DFT results

* tetragonal calcium titanate (I4/mcm), +2.4% uniaxial deformation along [100]: DFT (r2SCAN) (remark: doubtful) electron effective mass 0.90 electron masses
* Sc2BiSbSe6 (Cm): HSE06+D3(BJ) electron effective mass 0.42 electron masses
* Ag$_{3}$NbSe$_{2}$Te$_{2}$ (Fmm2): DFT (r2SCAN) electron effective mass 0.64 electron masses
* SrZn$_{2}$O$_{3}$ (Immm): MGGAC electron effective mass 0.31 electron masses